Calculated properties

With DFT (PBEsol), we obtain for InAlPSb (Pmm2) a density of 4.533 g/cm³, a mean distance to the nearest neighbour of 2.522 Å, a lattice constant a of 4.203 Å, a lattice constant b of 4.271 Å, a lattice constant c of 6.011 Å and a mean distance from the Al site to its 4 nearest neighbours of 2.535 Å. With r2SCAN meta-GGA, we obtain for IrAl3 (R-3m) a volume of 15 Å³ per atom. With PBE0, we obtain for ordered HgS$_{0.5}$Se$_{0.25}$Te$_{0.25}$ (No. 156) (remark: doubtful: the run may have ended in a false, metastable or unconverged electronic or spin state) a calculated band gap of 0.8 eV. With DFT (PBEsol), we obtain for ordered In$_{0.5}$Ga$_{0.5}$P$_{0.5}$As$_{0.5}$ (No. 160) a volume of 24 Å³ per atom.